DFT (r2SCAN) gives CrAu5 in Cm, monoclinic a mean Bader basin volume V_Bader of Cr of 11.6 Å^3 and a mean Bader basin volume V_Bader of Au of 18.4 Å^3.